Calculated properties

compound & case & theory & remark & ¹⁷O quadrupole coupling C_Q (eQV_zz/h) [MHz] & EFG asymmetry parameter η \\
\hline
amorphous Ga-Zn oxide (Ga:Zn = 2:1) & O atom (bonded to 2 Ga and 1 Zn; 2.79 Å from the defect) at an O vacancy holding one H (charge +1; as H on metal; the missing O was bonded to 2 Ga and 1 Zn; nearest metals Ga at 1.9 Å, Zn at 2.0 Å, Ga at 2.5 Å, Ga at 2.5 Å and Zn at 3.5 Å) & r²SCAN & such values missed their lab check; a learned potential made the glass; includes a lasting rearrangement of the glass & 6.01 & 0.56 \\